| crystal | symmetry | system | functional | result |
|---|---|---|---|---|
| tetragonal Ga3NAs2 | No. 119 | (100) slab, t_film = 5.7 Å | PET-OMat-S (machine-learned potential) | surface formation energy 0.6 J m⁻² |
| monoclinic Cd2HgS2Se | No. 8 | (010) slab, t_film = 4.1 Å | PET-MAD-S 1.6 (machine-learned potential) | surface formation energy 0.3 J m⁻² |
| CdO | Fm-3m | (110) surface, 11.7 Å film | DFT (PBEsol) | workfunction 4.9 eV |
| rock-salt magnesium sulfide | No. 225 | (001) slab, t_film = 12.9 Å | DFT (PBEsol) | surface formation energy 0.5 J m⁻² |